Computed values

Formula & Symmetry & Functional & Atomic volume [A^3/atom] \\
\hline
Ba$_2$SrSn$_3$O$_9$ (barium strontium tin oxide) & P4/mmm, tetragonal & r2SCAN meta-GGA & 13.9 \\